compound  case  method  remark  T_min of the ALD window (scan range 50–400 °C) [°C]
thermal ALD of rhodium on (100)-oriented rhodium by sequential exposure to Rh(C2H4)2(acetylacetonate) and H2O  doses: 10 Pa for 2 s then 100 Pa for 10 s, with 5 s purges, acac: acetylacetonate  a mean-field microkinetic model on optB88-vdW//rev-vdW-DF2 (worse than guessing on published processes)  this model missed its lab check; the model has no sink for the precursor's carbon, so any that stays limits growth; saturation is unsure, as dense layers rebuild the surface  200